{"formula": "perovskite BaTiO3:La,Sc (2 La_Ba + 2 Sc_Ti per 8 f.u.)", "case": "single quasirandom configuration, fully relaxed at zero pressure", "xc": "GGA-PBEsol", "remark": "not checked against measurements", "total energy minus the combined energy of 0.75 BaTiO3 and 0.25 LaScO3, each in the perovskite structure [meV per formula unit]": 25.7}